Crystal	Symmetry	Case	Theory	Remark	Result
U2Nb	P6_3/mmc	no spin	r²SCAN	-	volume 19.4 Å3/atom
Nb2VSe9	P2_1/m	(1 0 -2) surface	r2SCAN+rVV10	perhaps lowered by a distortion	surface formation energy 0.28 J m⁻²
Hf7Fe6Ge6H8	I4/mmm	-	r²SCAN	-	formation energy -0.42 eV/atom
Mg4Mn3Ga3Ge2	P-6m2	-	r²SCAN	-	magnetization M 0.00 μB per atom
CaTa3O6	Immm	-	r2SCANh	-	formation energy -2.96 eV/atom
ScIn3O3	R-3	-	r²SCAN	-	volume 19.6 Å3/atom
Fe2CuAl2	I4/mmm	-	r²SCAN	-	magnetization M 0.95 μB per atom
KCaAsO4·8H2O	Amm2	-	r2SCAN+rVV10	-	bulk modulus B0 45 GPa